Simulation summary

| formula | case | functional | remark | result |
|---|---|---|---|---|
| inward diffusion of F at the Si/Ti-terminated Ti5Si3(0001) surface | 2.1 F atoms/nm², from its most stable site on the surface to that up to 2.15 Å deep | RPBE on rescaled rev-vdW-DF2 geometries | not checked against measurements; not fully relaxed | zero-point-exclusive overall barrier height 2.03 eV |
| SiH3(NiPr2) adsorbed on the bare (0001) facet of Ti | coverage 0.84 per nm², reacted: split into SiC6H14N (on Ti) and 3 × H (on Ti), 3 Si-H bonds opened | r2SCAN+rVV10 | this method missed its lab check; the slab's magnetism is unchecked; the slab's magnetism is probably much exaggerated; other products may be lower | reactive adsorption energy relative to the gas-phase molecule (negative = exothermic) -5.07 eV |
| wurtzite aluminum nitride | Al-site Ti paired with N-site S, charge 0, spin 1, about C3v symmetry, nucleus: Ti with 4 N at 2.04 to 2.42 Å and 1 S at 2.35 Å, part of the defect and with the most spin | HSE06 | not checked against measurements | quadrupole coupling constant eQV_zz/h for titanium-47 -0.67 MHz |
| clean W(110) surface | band of the bend of CH bonded to two C and two W (mixed with the C-C stretch of CH bonded to two C and W; one mode per cell) at the reacting site after the step aniline → NHPh* + H* (aniline dissociates at a bond to H), cell covering 1.1 square nanometres | PBEsol | such values missed their lab check in r2SCAN+rVV10; the product may have lower forms | harmonic frequency 825 cm⁻¹ |
| amorphous indium-zinc oxide (1:1 In:Zn) | O atom (bonded to 4 In; 3.73 Å from the defect) at an O vacancy (charge +2; the missing O was bonded to 2 In and 2 Zn; nearest metals Zn at 2.1 Å, In at 2.3 Å, Zn at 2.5 Å, In at 3.0 Å and In at 3.6 Å) | HSE06 on r2SCAN geometries | such values missed their lab check; a learned potential made the glass; includes a lasting rearrangement of the glass | ¹⁷O quadrupole coupling constant (C_Q) -2.70 MHz |
| polar orthorhombic Hf0.5Zr0.5O2(001) thin film (space group Pca2_1) with silicon-terminated CoSi2(001) top and bottom electrodes shorted together | 8 cation planes thick, ordered alloy, fluorite-type CoSi2 strained to fit the film, abrupt single-domain model, polarization counted from cubic fluorite, with 1/2 F added for each outermost cation at its top interface, polarized toward the top interface | PBEsol on r2SCAN+rVV10 geometries | not checked against measurements; the electrode is strained by up to 5.1%; includes any change in the interface's reconstruction | energy change from the stoichiometric interface (relative to F2 at 0 K, uncorrected) -3.24 eV per F added |
| near-interface O vacancy complexed with 2 H atoms at a-Al2O3/β-Ga2O3(-201) | in the amorphous Al2O3, 0.7 Å away from interface 2 | TASK | one site in one model; a metastable level in HSE06; the passivant doesn't stay bonded at the defect; its depth differs with its charge; the same calculation in HSE06 missed its lab check | (+4/+3) trap energy level above the β-Ga2O3 valence band (E_T − E_V) 3.05 eV; (+3/+2) trap energy level above the β-Ga2O3 valence band (E_T − E_V) 1.32 eV |
| baddeleyite (zirconia) | interstitial F paired with Zr-site Ti, charge -2, spin 1/2, about C1 symmetry, nucleus: O with 1 Ti at 2.00 Å and 2 Zr at 2.03 to 2.04 Å, 2.0 Å from the atom with the most spin | r2SCAN on HSE06 geometries | in a test radical the isotropic part was over 25% off the all-electron value | isotropic ¹⁷O hyperfine constant A_iso 2.35 MHz; ¹⁷O anisotropic HFCC A_aniso (A∥ = A_iso + 2A_aniso) -2.11 MHz |